AgAlSSe in Cc / PBE / lattice constant a 8.317 Å / lattice constant b 8.329 Å / lattice constant c 6.752 Å / density 4.371 g/cm³ / mean distance to the nearest neighbour 2.385 Å / β of the conventional cell 127.0 °
wurtzite-derived zinc silicon nitride, (100) slab, 10.5 Å thick / HSE06@PBE / ionization potential 6.49 eV
HfSnSe₂S₂, two-dimensional structure / PBEsol (remark: doubtful: it includes the strain energy of another functional's geometry) / formation energy -0.85 eV per atom
In₃Ga₂AsSb₄ in R3m / PBE / bulk modulus 41 GPa